First-principles data

compound & space group & case & functional & Young's modulus (at small strain) [GPa] \\
\hline
ZrSi$_2$ & Cmcm & C49 structure, axes c < a < b, in tension along [100], other stresses relaxed & r²SCAN & 205 \\